Calculated properties

Compound & Space group & System & Method & Remark & Isotropic ¹⁷⁷Hf hyperfine coupling a [MHz] & Axial ¹⁷⁷Hf hyperfine coupling b (A∥ = a + 2b) [MHz] \\
\hline
polar orthorhombic hafnium oxide & Pca2$_1$, no. 29 & silicon-scandium pair (SiHf–ScHf), charge 0, spin 1/2, about C1 symmetry, nucleus: Hf with 7 O at 2.03 to 2.29 Å, 4.77 Å from the atom with the most spin & PBEsol on HSE06 geometries & a lower, rearranged state exists; the electron may be partly the host's own; the isotropic part lacks core polarization & 2.20 & 0.51 \\
ordered Hf$_{0.5}$Zr$_{0.5}$O$_2$ & Pc, no. 7 & antimony dopant on a hafnium site (SbHf), polar orthorhombic phase, Hf and Zr in alternate (001) planes, charge 0, spin 1/2, about C1 symmetry, nucleus: Hf with 7 O at 2.06 to 2.26 Å, 3.69 Å from the atom with the most spin & r2SCAN on HSE06 geometries & this charge is never the stable one; the isotropic part lacks core polarization & 3.74 & 0.61 \\